Simulation summary

We ran vdW-DF3-opt1 on the (010) surface of LaScC [Pmmn] (13.7 Å film) and found that its density of states N(E) averaged over approximately EF ± 0.2 eV is 1.014 states/eV per atom.
When the (101) surface of Co2PtAl3 [P4/mmm] (10.7 Å film) is calculated with DFT-PBEsol, the density of states N(E) averaged over approximately EF ± 0.2 eV is 0.546 states/eV per atom.
When SnZr3 [Pm-3m] is calculated with WC, the density of states N(E) averaged over approximately EF ± 0.2 eV is 1.283 states/eV per atom and the ⟨vF⟩ is 2.987 10⁵ m/s.
When the (110) surface of Y2CuGa [P4/mmm] (12.1 Å film) is calculated with DFT-PBEsol, the density of states N(E) averaged over approximately EF ± 0.2 eV is 0.807 states/eV per atom.
When a film with its surfaces parallel to the (110) planes of Ru2SiW (~8 Å thick, indexed on the ordered crystal's axes, outermost Ru replaced by Fe) is calculated with DFT-r2SCAN, the density of states N(E) averaged over approximately EF ± 0.2 eV is 0.643 states/eV per atom, the DOS spin polarization near EF is -30.37 % and the maximum local spin moment is 2.393 Bohr magnetons.
When Be2Zr [P6/mmm] is calculated with DFT-r2SCAN, the density of states N(E) averaged over approximately EF ± 0.2 eV is 0.570 states/eV per atom and the ⟨vF⟩ is 4.636 10⁵ m/s.
When the (11-20) surface of WMo2Ru3 [P-6m2] (6.9 Å film) is calculated with GAM, the density of states N(E) averaged over approximately EF ± 0.2 eV is 1.276 states/eV per atom.
We ran HISS on the (110) surface of Ti8Ir2Ga [C2/m] (8.2 Å film) and found that its density of states N(E) averaged over approximately EF ± 0.2 eV is 0.452 states/eV per atom.